Computed values

Task: estimate the HSE06 result for an yttrium–yttrium defect pair (Y_Ti–Y_Ti) in anatase TiO₂ (I4₁/amd, no. 141) (-1 charge state, S = 1/2, symmetry close to C1).
Answer: integrated spin density summed over all O sites 1.04 electrons, integrated spin density summed over all Ti sites -0.04 electrons and integrated spin density summed over all Y sites 0.00 electrons